hafnon (hafnium silicate), cobalt on the hafnium site, net magnetization 4 μB (q = -1), 3 μB (q = -2) by HISS -> mass-weighted displacement ΔQ between charge states -1 and -2 2.33 amu^½ Å, maximum ionic displacement between the -1 and -2 charge states 0.18 angstrom
orthorhombic molybdenum mononitride [#62], Fe_i migration, axes b < c < a by r²SCAN -> Bader charge on Fe in the most stable configuration 0.42 e, magnetic moment of Fe in the lowest-energy state 0 μ_B, defect-induced volume change upon relaxation, lowest-energy state 11.6 Å3, shortest Fe–N interatomic distance in the most stable configuration 1.79 angstrom
OH-functionalized amorphous SiO2 (4.1 groups/nm²), reaction O-H* + O-Al(OMe)2* → (O)2Al(OMe)* + MeOH (later ligand exchange; following O-H* + Al(OMe)3 → O-Al(OMe)2* + MeOH; the grafted Al is bonded to one O and one OH of the surface), slab area 1.45 nm² per cell by RPBE//r²SCAN+rVV10 (remark: r2SCAN+rVV10 missed its lab check on barriers; one patch of a glass that a learned potential made) -> energy barrier 0.10 eV, reverse energy barrier from the product state before desorption 0.26 eV, overall ΔE‡ including the desorption step (greatest rise from any state to any that follows it) 1.35 eV
unsupported w-ZnO(0001) film (P6_3mc, 10 cation layers), 2 by 2 cell, the positive face taking up 2 F⁻ and the negative face the same number of H⁺ for every 36 Å² by one-shot HSE06 on r²SCAN+rVV10 orbitals and geometries (remark: this method missed its lab check; sensitive to the arrangement of H; the k-mesh can miss a band edge) -> depth of the bulk valence band maximum below the vacuum level of the positive polar face 8.20 eV, ionisation potential from the bulk valence band maximum at the negatively polarised face 5.72 eV
β-gallium oxide, nitrogen on the oxygen site paired with a vacant oxygen site, O sites: CN = 3 to Ga, d_avg = 1.91 Å, and CN = 4 to Ga, d_avg = 2.01 Å, M = 0 μB (q = +1), 1 μB (q = 0), metastable at q = +1 by HISS (remark: one charge is never the lowest (negative U); this method missed its lab check) -> transition level ε(+1/0) measured from the VBM 4.20 eV, transition level ε(+1/0) measured down from the CBM 1.19 eV
gaseous SO2F, name: fluorodioxosulfur by binary-encounter-Bethe (BEB) theory on Hartree-Fock orbitals with an ωB97M-V threshold (remark: this method missed its lab check) -> peak total electron-impact ionisation cross-section 5.58 Å²
transition state of the gas-phase reaction Hf(MeCp)2(CH3)2 + HOSiH2OSiH2OH → Hf(OSiH2OSiH2OH)(MeCp)2(CH3) + CH4, singlet path, step 1 of 2; path: direct proton transfer from the second OH; second reactant: a molecular model of a pair of neighbouring silanols; surface modeled: silica by ωB97X-D3(BJ) -> separation of the hafnium and oxygen atoms between which the reaction forms a bond 4.38 angstrom, Hf-O Mayer bond order (bond formed by the reaction) 0.02, separation of the hydrogen and carbon atoms between which the reaction forms a bond 1.59 angstrom, H-C Mayer bond order (bond formed by the reaction) 0.25, separation of the hydrogen and oxygen atoms between which the reaction forms a bond 2.15 angstrom, H-O Mayer bond order (bond formed by the reaction) 0.00
a single Ge adatom on bare RuAl(110) by transition-state theory on rev-vdW-DF2 (remark: the same calculation in r2SCAN+rVV10 missed its lab check on barriers; the prefactor is assumed, and may be tenfold off) -> k_hop per path along the easiest direction (T = 25 °C) 0.00083 s⁻¹, k_hop per path along the easiest direction (T = 100 °C) 1.3 s⁻¹, k_hop per path along the easiest direction (T = 250 °C) 6000 s⁻¹, k_hop per path along the easiest direction (T = 400 °C) 640000 s⁻¹